Calculated properties

Formula	Symmetry	Theory	Electronic permittivity by r2SCAN	lab value
ZnBe₂S₃	Fdd2, no. 43	r2SCAN	5.14	-
Cu₂MgGeTe₄	I4̄2m, no. 121	r2SCAN	11.78	-
LuAlO3	Pnma	r2SCAN	3.82	-
ZnAlPSe	R3m, no. 160	r2SCAN	6.83	-
PbTeO3	P21/m	r2SCAN	5.03	-
Cs2Sn2Se5	C2/c	r2SCAN	6.18	-
cinnabar HgTe	-	r2SCAN	14.58	HgTe (zincblende, F-43m): electronic permittivity 14
Al₂Te₂Se	Cc, no. 9	r2SCAN	6.40	-